First-principles data

Formula; Case; Functional; Entropy relative to the separated reactants at 298 K and 1 bar [J/(mol K)]; Length of the extra hafnium-hydrogen bond connecting the two reaction partners [Å]; Hf-H Mayer bond order (extra bond between the reactants); Length of the extra nitrogen-hydrogen bond connecting the two reaction partners [Å]; N-H Mayer bond order (extra bond between the reactants); Hirshfeld partial charge summed over the first reactant's atoms [e]
the reactant complex of the gas-phase abstraction Hf(N(CH3)2)3Cp + H → Hf(CH3NCH2)(N(CH3)2)2Cp + H2; doublet; ωB97X-D3(BJ); -112.5; 1.99; 0.70; 1.96; 0.14; 0.11